First-principles data

| compound | symmetry | system | functional | remark | result |
|---|---|---|---|---|---|
| In2O3 (amorphous) | - | O atom (of those within 4 Å) whose 1s level changes most at an O vacancy holding one H (charge +1) | r2SCAN ΔSCF | not checked against measurements; a learned potential made the glass; without the cell's charged background, about 0.2 eV higher per unit of positive charge; some sites include a lasting rearrangement of the glass | average O 1s binding energy shift of 21 sites with respect to the O average in the defect-free film 0.06 eV; shift in O 1s core-electron binding energy (ΔCEBE) from the O average of the film without defects, minimum of 21 sites -0.40 eV; highest of 21 site-resolved oxygen 1s binding-energy shifts, with the oxygen mean in the defect-free film taken as zero 0.72 eV; average O 1s binding energy shift of the 10 O atoms coordinated by 3 In, with respect to the O average in the defect-free film -0.08 eV; average O 1s binding energy shift of the 11 O atoms coordinated by 4 In, with respect to the O average in the defect-free film 0.20 eV |
| α-Al2O3(0001) hydroxylated to 15.3 bridging OH/nm² | - | reaction O-H* + Al(iBu)3 → O-Al(iBu)2* + isobutane (first ligand exchange), 1.37 nm² surface cell | r2SCAN+rVV10 | - | calculated thin-slab band gap with surface states for the starting surface 4.97 eV; calculated thin-slab Eg at the TS including surface states 4.22 eV; calculated thin-slab band gap including surface states after the reaction and removal of any gaseous product 4.52 eV |
| reaction Mo(acac)3* + O* → Mo(acac)2* + CH3C(O)2CHC(CH3)O* on Mo(110) precovered with 6.8 O per nm² | - | 1.75 nm² cell, acac: acetylacetonate | optB88-vdW//rev-vdW-DF2 | the same calculation in rev-vdW-DF2 missed its lab check on clean surfaces' barriers; a lower path, on which other bonds change too, may exist | Ea relative to separately adsorbed reactants 1.79 eV |
| V2N | P-31m | vacancy-mediated migration of gallium, replacing vanadium, with a vanadium-site vacancy as its partner | RPBE on r2SCAN geometries | not checked against measurements; activation energies built on it missed their lab check | in-plane migration barrier, (001) plane 2.75 eV; upper bound on the migration barrier for three-dimensional diffusion 2.93 eV; energy of the highest solute–vacancy exchange transition state above the lowest-energy solute–vacancy pair 0.59 eV |